Compound, Space group, Functional, N(E) within ~0.2 eV of EF [states/eV per atom]
Ga3AlN2AsP, Cm, DFT-PBE, 0.024